{"compound": "monoclinic HfO2", "system": "zirconium–vacancy defect pair (ZrHf–VO), O site, CN = 4 (Hf), d_avg = 2.20 Å, M = 1 μB (q = +1), 0 μB (q = 0), metastable at q = +1", "method": "DD-r2SCAN + one-dimensional multiphonon theory with HSE06 coupling", "remark": "other routes probably dominate; such values missed their lab check badly, and real capture can be far faster", "electron trapping cross-section at 300 K, direct multiphonon mechanism, trap charge +1 before capture [cm²]": 3.4e-19}